First-principles data

| Formula | Case | Method | Remark | Result |
|---|---|---|---|---|
| an uncharged 180° domain wall in an NbOI2-type monolayer of TiOCl2 | started between two chains, two walls per 2 cells | r2SCAN+rVV10 | not checked against measurements; the wall may be at a saddle, and functionals differ widely | wall energy (negative if stripes are preferred) -0.42 meV/Å; peak polar displacement between the walls as a share of the uniform layer's 1 |
| uncharged 180° domain wall in the SnS-prototype SnGeSe2 monolayer with germanium and selenium above and tin and selenium below | wall initially placed between two atomic rows, two walls per 10-cell supercell | LDA | not checked against measurements; the wall may be at a saddle, and functionals differ widely | wall energy (negative if stripes are preferred) 28.51 meV/Å; wall width (from the steepest gradient between rows) 7.0 Å; peak polar displacement between the walls as a share of the uniform layer's 0.98 |
| uncharged 180° domain wall in the SnS-prototype PbSnS2 monolayer with tin and sulfur above and lead and sulfur below | wall initially placed between two atomic rows, two walls per 10-cell supercell | r2SCAN+rVV10 | not checked against measurements; the wall may be at a saddle, and functionals differ widely | wall energy (negative if stripes are preferred) 20.48 meV/Å; wall width (from the steepest gradient between rows) 7.2 Å; peak polar displacement between the walls as a share of the uniform layer's 1 |
| uncharged 180° domain wall in the SnS-prototype SnGeS2 monolayer with germanium and sulfur above and tin and sulfur below | wall initially placed between two atomic rows, two walls per 6-cell supercell | LDA | not checked against measurements; the wall may be at a saddle, and functionals differ widely | wall energy (negative if stripes are preferred) 40.19 meV/Å; peak polar displacement between the walls as a share of the uniform layer's 0.97 |
| an uncharged 180° domain wall in a CuInP2S6-type monolayer of CuScP2Se6 | started between two rows of mobile ions, two walls per 4 cells | PBEsol | not checked against measurements; the wall may be at a saddle, and functionals differ widely | wall energy (negative if stripes are preferred) -10.09 meV/Å; wall width (from the steepest gradient between rows) 5.3 Å; peak polar displacement between the walls as a share of the uniform layer's 1.07 |
| an uncharged 180° domain wall in an NbOI2-type monolayer of NbOCl2 | at +4% strain along the metal-oxygen chain axis with the other axis held, started between two pairs of chains, two walls per 2 cells | r2SCAN+rVV10 | not checked against measurements; the wall may be at a saddle, and functionals differ widely | wall energy (negative if stripes are preferred) 0.07 meV/Å; peak polar displacement between the walls as a share of the uniform layer's 1 |